compound; symmetry; case; functional; result
AuHf2Ni2; P4/mbm, #127; -3% isotropic strain within the (100) plane; PET-OMat-S (machine-learned potential); V/N 15.7 Å3/atom
AsGdMgO; P4/nmm, #129; -; HSE; maximum local spin moment 6.851 μ_B